| Crystal | Space group | System | Method | Result |
|---|---|---|---|---|
| PdAu | R-3m | +1.5% biaxial strain in the (10-10) plane | PBE | cell volume per atom 16.8 Å3/atom |
| rutile GeO₂ | - | - | PBE | energy relative to the P6222 phase -57.34 meV per atom |